Q: What does PBEsol give for HgZnS2 (P3m1) (-3% uniaxial strain along [11-20])?
A: The strain energy E_s is 3.985 meV per atom and the uniaxial stress σ (positive in tension) is -1.829 GPa.

Task: estimate the CHGNet 0.3.0 (machine-learned potential) result for Au2CuInSn (P3m1) (-4.5% biaxial strain in the (11-20) plane, other dimensions held).
Answer: strain energy E_s 33.00 meV per atom and mean in-plane normal stress in the tension-positive convention -7.315 GPa